Computed values

Q: What does r2SCAN give for the Σ11 (113)[1-10] symmetric tilt grain boundary in fcc Cu (pulled along its normal at 0 K with the lateral lattice held, 22-site bicrystal 2.5 Å across at its narrowest with boundaries 12 Å apart, 450 eV cutoff, strain counted from the clean bicrystal's length)?
A: The distance between the Cu-Cu neighbours that the load stretches most (at the highest stress) is 2.96 Å, the radius of the largest void, to the nearest nucleus (at the highest stress) is 2.0 Å and the largest lateral slip between neighbouring atoms (at the highest stress) is 0.1 Å.